Computed values

## Pt2 Sr1 Zn3 (P6/mmm, #191), Zr incorporated on the Sr sublattice, substituted fraction x = 1/6
r2SCAN+D3(BJ) results
substitution energy: 0.50 eV

## La7 Pt2 Te2 (Imm2, #44), Sr incorporated on the La sublattice (3-fold site), substituted fraction x = 1/21
HSE06 results
near-Fermi-level density of states (DOS, window half-width ≈ 0.4 eV): 0.770 states/eV per atom

## ScHfZr2N (P2/m), W substituting for Zr, 1 in 12
r2SCAN results
cell parameter a: 4.417 Å
lattice parameter b: 4.627 Å
cell parameter along the c axis: 4.532 Å
average distance from the dopant site to its 2 nearest neighbors: 2.206 Å
relative change in volume per atom: -1.635 %

## Bi5 La3 Mg1 (P6_3/mcm, #193), Cd incorporated on the Bi sublattice (8-fold site), substituted fraction x = 1/20
SevenNet-0 (machine-learned potential) results
substitution energy: 0.28 eV